Computed values

[rev-vdW-DF2] SiCl adsorbed on Mo(111) (remark: this method missed its lab check): E_f [SiH4(g)/HCl(g)/H2(g) reference] = -2.71 eV
[RPBE//rev-vdW-DF2] RuCp adsorbed on Ru(0001) precovered with 3.9 O per nm², supercell area of 1.02 nm² (remark: the same calculation in rev-vdW-DF2 missed its lab check on clean surfaces): energy of formation from Ru(s), CH4(g) and H2(g) = 6.69 eV, adsorption energy relative to that on the clean surface (positive = destabilized) = 0.53 eV
[HSE06 (relaxed in HSE06)] nitrogen substituting for oxygen in amorphous InGaZnO4, O site, d(O–Ga) = 1.83, 1.85 Å and d(O–Zn) = 1.96 Å in the pristine structure, EF = E_CBM, chemical potentials from ½N2 and ½O2 (remark: a learned potential made the glass; not checked against measurements, and a related check on crystals missed; one site in one model): E^f (q = +1) = 5.94 eV, E^f (q = 0) = 4.56 eV, E^f (q = -1) = 3.98 eV
[r2SCAN+rVV10//rev-vdW-DF2] CHCHCHCO on Rh(211) (remark: the same calculation in rev-vdW-DF2 missed its lab check; the slab's lower magnetic state isn't used): E_f [CH4(g)/H2O(g)/H2(g) reference] = 4.00 eV